DFT results

tetragonal Ba₃In₂O₆ (I4/mmm, No. 139), -2.4% biaxial strain in the (001) plane | PBEsol+D3 | computed direct band gap: 1.611 eV
cubic AgCs₂H₆Sc (Fm3̄m, No. 225) | DD-r2SCANH | computed direct band gap: 4.208 eV
tetragonal Pd₇W (I4/mmm, No. 139), at 3 GPa | r2SCAN | volumetric strain: -1.386 %
rhombohedral MgPb₄S₂Se₃ (R3̄m, No. 166) | HSE12s+SOC | mean atomic volume: 26.2 Å³/atom
monoclinic Al₂In₃PSb₄ (C2, No. 5), -1.5% biaxial strain in the (001) plane | r2SCAN50 | computed direct band gap: 3.259 eV
monoclinic AlGa₂P₃ (Cm, No. 8), Cm order with 39% unlike pairs | PET-OMat-S (machine-learned potential) | mean atomic volume: 20.9 Å³/atom
triclinic C₆H₁₁NO₅ (P1, No. 1), +1.5% uniaxial strain along [010] | DD-r2SCANH | computed Eg: 9.23 eV
monoclinic C₈H₄N₂Se₂ (P2₁/c, No. 14) | rVV10 | hole conductivity effective mass (directional harmonic mean): 2.762 m0 | G_VRH: 5.37 GPa | isotropic Young's modulus in the Voigt–Reuss–Hill (VRH) scheme: 14.44 GPa | Poisson's ratio from the Hill-averaged bulk and shear moduli: 0.344
rhombohedral Cu₄PtZn₂ (R3m, No. 160), on the lattice of NiZn2Cu4 | HSE06 | average DOS within approximately ±0.2 eV of the Fermi level: 0.258 states/eV per atom
VPt3 (Pm-3m) | LDA | K0: 293 GPa
trigonal Cl₆HgRbTl (P312, No. 149) | BLYP | elastic constant C33: 11.91 GPa | elastic constant C44: 4.59 GPa | Poisson's ratio from the Hill-averaged bulk and shear moduli: 0.353 | speed of sound (longitudinal, polycrystalline): 2.259 km/s | polycrystalline transverse sound velocity: 1.077 km/s | elastic Debye temperature θD: 108.6 K
tetragonal Co₆SbSi (P4/mmm, No. 123), -1.5% uniaxial strain along [001] | PBEsol | magnetization M: 0.19 μ_B/atom
orthorhombic Ba₂NbO₇Ta (Amm2, No. 38) | r2SCAN | effective mass of electrons: 0.96 m0
SrO2 (Pnma), +1.5% biaxial strain in the (010) plane, other dimensions held | HLE17 | hole conductivity effective mass (directional harmonic mean): 2.017 m0
orthorhombic Cd₄Se₇TeZn₄ (Pmm2, No. 25), +3% shear strain between [001] and [100] | evGW@r2SCAN | computed Eg: 1.64 eV
tetragonal BiIn₃Te₄ (I4/mmm, No. 139) | PET-MAD-S 1.6 (machine-learned potential) | E_f: -0.35 eV atom⁻¹